Simulation summary

Formula & Case & Theory & Remark & Result \\
\hline
amorphous InGaZnO4 with 6.9 OH per nm² & reaction Ru(tmm)(CO)3 → Ru(tmm)(CO)2* + CO (Ru(tmm)(CO)3 = tricarbonyl(trimethylenemethane)ruthenium) at a full inhibitor layer of butanethiol (bound by BuSH + OH* → C4H9S* + H2O; 5.2 per nm²), less one molecule per cell,, 1.16 nm² cell & r²SCAN+rVV10 & not checked against measurements; one patch of a glass that a learned potential made; the slab has a lower form & reaction energy (from the separated reactants to the adsorbed products) 2.45 eV; reaction energy (from the separated reactants to the separated products) 2.46 eV \\
SiF$_{4}$(ads) → SiF$_{3}$(ads) + F(ads) on Si-terminated CoSi$_{2}$(111) & - & RPBE//rev-vdW-DF2 & not checked against measurements & reaction energy (each species adsorbed separately) -0.15 eV \\
surface reaction CH$_{3}$NHCHC_ads → CH$_{2}$NHCHC_ads + H_ads on single-crystal Ni(111) & - & r²SCAN+rVV10//rev-vdW-DF2 & not checked against measurements & reaction energy (each species adsorbed separately) 0.37 eV \\
β-Si$_{3}$N$_{4}$(10$\bar{1}$0) with surface group densities of 4.5 nm⁻² for NH$_{2}$ and 4.5 nm⁻² for NH & etch step (*N)3Si(NH2) + HF(g) + HF(g) → (*N)2SiF(NH2) + *NH + HF(g) (HF breaking the Si-N back bond, with a second HF as the proton's relay), periodic slab with a lateral area of 1.32 nm² & HSE06-D3(BJ)//r²SCAN+rVV10 with a CCSD(T) cluster correction & not checked against measurements & reaction energy (from the separated reactants to the separated products) -0.32 eV; reaction energy (from the separated reactants to the adsorbed products, before desorption) -1.20 eV \\
surface reaction WOF_ads → WF_ads + O_ads on single-crystal W(110) & - & optB88-vdW//rev-vdW-DF2 & this method puts whole depositions too far uphill & reaction energy (each species adsorbed separately) -0.08 eV \\
I2_ad → 2 I_ad step on the Si-terminated (112) slab of tetragonal WSi$_{2}$ & - & RPBE//rev-vdW-DF2 & not checked against measurements & reaction energy (each species adsorbed separately) -1.93 eV \\
clean (0001) surface of ruthenium & reaction [C4H7O]* + Ru(chd)(CO)3 → [C4H7O]Ru(chd)(CO)2* + CO (Ru(chd)(CO)3 = tricarbonyl(1,3-cyclohexadiene)ruthenium) at a full inhibitor layer of butanal (bound by butanal → C4H7O* + ½ H2; 3.8 per nm²), less one molecule per cell,, lateral cell area: 1.57 nm² & rev-vdW-DF2//r²SCAN+rVV10 & not checked against measurements; a spectator ligand has slipped on or left its metal & reaction energy (from the separated reactants to the adsorbed products) -0.81 eV; reaction energy (from the separated reactants to the separated products) -0.64 eV \\
reaction iPr-amd* + O* → CH3CH(CH2)NC(CH3)NCH(CH3)CH3* + OH* on Co(0001) & iPr-amd: N,N'-diisopropylacetamidinate & rev-vdW-DF2 & not checked against measurements & reaction energy (each species adsorbed separately) 0.13 eV \\
reaction CH3* → CH2* + H* on Al-terminated θ-CuAl2(001) precovered with 4.1 CH3 per nm² & simulation cell of 1.46 nm² in the surface plane & rev-vdW-DF2 & not checked against measurements; the surface itself rearranges & reaction energy (each species adsorbed separately) -0.18 eV \\
amorphous Si$_{2}$N$_{2}$O with NH$_{2}$, OH and NH surface densities of 1.7, 3.4 and 3.4 nm⁻², respectively & etch step (*NH)2(*O)Si(OH) + HF(g) → (*NH)(*O)SiF(OH) + *NH2 (HF breaking the Si-N back bond, with a neighbouring group of the surface as the proton's relay), central Si with r(Si–O) = 1.62, 1.66 Å and r(Si–N) = 1.70, 1.73 Å before reaction, scissile bond 1.70 Å, A$_{cell}$ = 1.18 nm² & rev-vdW-DF2//r²SCAN+rVV10 & not checked against measurements; its edge-sharing tetrahedra may be unusually reactive; one patch of a glass that a learned potential made; one site of one small amorphous model; the surface is metastable, as it has a lower form & reaction energy (from the separated reactants to the product) 0.51 eV \\
reaction Ir(acac)* → Ir(CH3C(O)CHC(CH2)O)* + H* on Al/Ir-terminated IrAl(110) & acac: acetylacetonate & RPBE//rev-vdW-DF2 & this method puts whole depositions too far uphill & reaction energy (each species adsorbed separately) -0.23 eV \\
otherwise H-terminated Si(001)-(2×1) with rebonded SB steps & reaction CH3* + H* → CH4(g) (recombinative desorption) at the two atoms of the upper terrace's last dimer (Ge-CH3 and Ge-H), 4.73 nm² slab cell & HSE06-D3(BJ)//r²SCAN+rVV10 with a ωB97M-V cluster correction & not checked against measurements & reaction energy (to the separated products) 1.23 eV; reaction energy (to the adsorbed products, before desorption) 1.03 eV; desorption energy of the gaseous product 0.20 eV \\
SiClF$_{3}$* → SiF$_{3}$* + Cl* on the Si-terminated tetragonal MoSi$_{2}$(112) surface & - & RPBE//rev-vdW-DF2 & not checked against measurements & reaction energy (each species adsorbed separately) -1.16 eV \\
clean (100)-oriented TiN surface & reaction [C4H9S]* + ZrCl4 → Cl* + [C4H9S]ZrCl3* at a full inhibitor layer of butanethiol (bound by BuSH → C4H9S* + ½ H2; 5.6 per nm²), less one molecule per cell,, lateral cell area: 1.78 nm² & optB88-vdW//r²SCAN+rVV10 & not checked against measurements; in the adsorbed product the ligand only bridges to the surface; other bonds change too; the reference layer relaxed to a lower form & reaction energy (from the separated reactants to the adsorbed products) -1.03 eV \\
CHNC(CH$_{3}$)NC* dissociation into CH$_{3}$C(N)NC* and CH* on Ir(111) & - & rev-vdW-DF2 & not checked against measurements & reaction energy (each species adsorbed separately) 0.06 eV \\
the reaction CHCCHCHCCH* → CHCCHCHCC* + H* on Mo(111) & - & r²SCAN+rVV10//rev-vdW-DF2 & not checked against measurements & reaction energy (each species adsorbed separately) -0.31 eV \\